Computed values

* hydroxylated alpha-Al2O3 (1-102) carrying 4.1 × 10¹⁴ terminal and 4.1 × 10¹⁴ bridging OH per cm², band of the bend of OH bonded to Al (the higher in wavenumber of 2 such; one mode per cell) at the reacting site after the step O-H* + HfCl4 → O-HfCl3* + HCl, 1.2 nm² cell: r2SCAN+rVV10 (remark: such values missed their lab check in r2SCAN+rVV10; the product may have lower forms; less sure, as it couples to atoms that were held) harmonic vibrational wavenumber ν̃ 780 cm^-1, harmonic wavenumber after deuteration (H → D) 587 cm^-1